Calculated properties

C₈H₄CuN₄NiS₄ (space group No. 131) by r2SCAN+rVV10 → C_abs/V of a small sphere in water (400–700 nm) 4.5 μm²/μm³, C_abs/V of a small sphere in water (700–1350 nm) 2.7 μm²/μm³